Simulation summary

## amorphous In-Ga-Zn oxide (In:Ga:Zn = 3:1:2), Ga atom (bonded to 5 O; 2.95 Å from the defect) at interstitial H (charge +1; as a hydroxyl; nearest metals Zn at 2.5 Å, In at 2.5 Å, In at 2.8 Å, In at 2.9 Å and Ga at 2.9 Å)
r2SCAN results
remark: such values missed their lab check; a learned potential made the glass
⁷¹Ga QCC (C_Q): -8.0 MHz
quadrupolar asymmetry parameter ηQ: 0.64

## amorphous InGaZnO4 of low density (4.75 g/cm³), O atom (bonded to 2 In and 2 Zn; 3.32 Å from the defect) at an O vacancy (charge +2; the missing O was bonded to 3 In and 1 Ga; nearest metals In at 2.0 Å, In at 2.2 Å, Ga at 2.4 Å, In at 2.8 Å and Zn at 3.6 Å)
HSE06 on r2SCAN geometries results
remark: such values missed their lab check; a learned potential made the glass; includes a lasting rearrangement of the glass
¹⁷O quadrupolar coupling constant C_Q: -1.58 MHz

## reconstructed bare monoclinic HfO2(001) with 0.9 nm⁻² of O sites then each taken by 2 Br, recoil ejection of Hf from the surface, kick along the outward normal to the Hf atom, which has 5 Hf-O and 1 Hf-Br bonds to the surface and lies 1.92 Å below the highest atom, 1.06 nm² cell at 0 K, one trajectory after a recoil of 14.96 eV, the departing fragment being the kicked atoms with any ligands that hung on them, less any that have broken away
r2SCAN molecular dynamics results
remark: may be off, as the trajectory didn't conserve energy well
kinetic energy of the departing fragment along the surface normal at t = 14.42 fs: 13.06 eV
kinetic energy of the departing fragment along the surface normal at t = 26.81 fs: 11.01 eV
kinetic energy of the departing fragment along the surface normal at t = 43.08 fs: 9.23 eV
kinetic energy of the departing fragment along the surface normal at t = 60.53 fs: 8.03 eV
kinetic energy of the departing fragment along the surface normal at t = 78.53 fs: 5.22 eV
kinetic energy of the departing fragment along the surface normal at t = 101.16 fs: 3.18 eV

## reaction AlH3(N(CH3)3)* → AlH3* + N(CH3)3* on Al-terminated Al3Ta(110) precovered with 17.2 Al per nm², slab cell with a surface area of 1.4 nm²
r2SCAN+rVV10//rev-vdW-DF2 results
remark: the same calculation in rev-vdW-DF2 missed its lab check on clean surfaces' barriers
activation energy from the adsorbed reactant: 1.06 eV
saddle-point energy with respect to the gaseous reactant: 0.04 eV
difference in gas-referenced transition-state energy between the covered and clean surfaces (covered − clean): 1.17 eV

## bare Ni(111), ordered monolayer of the amine C6H7N (R-NH2 → RNH2*, R = phenyl), 3.21 molecules per nm², 1 per cell
BEEF-vdW on rev-vdW-DF2 geometries results
remark: not checked against measurements; uncertain by about 0.2 μB
m_spin(coated FM slab) − m_spin(uncoated FM slab): -0.2 μB per molecule

## unpassivated Pt(111) surface, reaction Si2H6 → SiH3* + SiH3* (dissociative adsorption), in-plane supercell area 1.07 nm²
r2SCAN+rVV10 results
remark: this method missed its lab check on barriers; no saddle was found
activation energy relative to the initial point of the path: 0.00 eV

## RhSi (Pnma), interstitial Mo
RPBE on r2SCAN geometries results
remark: not checked against measurements; it pushes an atom of Rh off its site
Mo defect formation energy (reference: elemental bulk Mo): 3.91 eV

## HfSiO4 (I41/amd, tetragonal), defect pair of boron substituting for silicon and nitrogen substituting for oxygen (B_Si–N_O), charge +3, spin 1/2, about C1 symmetry, nucleus: O with 1 N at 1.17 Å and 2 Hf at 2.43 to 2.59 Å, 1.17 Å from the atom with the most spin
r2SCAN on HSE06 geometries results
remark: in a test radical the isotropic part was over 25% off the all-electron value
isotropic ¹⁷O hyperfine constant A_iso: -19.5 MHz
electron–nuclear dipolar coupling constant T for ¹⁷O (A∥ = A_iso + 2T): -42.9 MHz

## monoclinic ZrO2:(N,Cl) (P21/c, N on 1.56% and Cl on 1.56% of anion sites), relaxed lattice, Zr32O62NCl simulation cell
PBEsol results
remark: not checked against measurements
shortest cell edge in the pseudocubic setting: 5.140 Å
intermediate pseudo-cubic cell parameter: 5.238 Å
longest pseudocubic lattice parameter: 5.282 Å

## TiN(100) with each replaced N exchanged for 3 F, 2.8 per nm², starting from the bare surface, recoil ejection of F from the surface, T = 0 K, cell area A = 0.71 nm², outward recoil ⊥ surface, F bound to 4 substrate Ti atoms, height −2.13 Å relative to the topmost atom
r2SCAN+rVV10 on r2SCAN geometries results
remark: not checked against measurements
energy required to fully detach neutral F without re-optimisation of any atomic positions: 6.28 eV

## calcium and tungsten co-doped HfO2, antipolar orthorhombic phase (Pbca), at 3.12% and 3.12% of cation sites, respectively, relaxed lattice parameters and positions (zero stress), one Hf30CaWO64 SQS, no configurational averaging
HSE06 on r2SCAN+rVV10 geometries results
remark: not checked against measurements
energy relative to the polar o-phase (Pca2_1): -13.0 meV per formula unit

## α-Al2O3 (R-3c), Ag on Al's site, charge -1, spin 1/2, about C1 symmetry, nucleus: O with 3 Al at 1.80 to 1.92 Å and 1 Ag at 2.27 Å, 2.27 Å from the atom with the most spin
r2SCAN on HSE06 geometries results
remark: in a test radical the isotropic part was over 25% off the all-electron value
isotropic ¹⁷O hyperfine constant A_iso: -17.6 MHz
electron–nuclear dipolar coupling constant T for ¹⁷O (A∥ = A_iso + 2T): -9.69 MHz